First-principles data

When RbKIn₂PbSn (Imm2, orthorhombic) is calculated with r2SCAN meta-GGA, the K–neighbour distance averaged over the 9 closest atoms is 3.755 Å.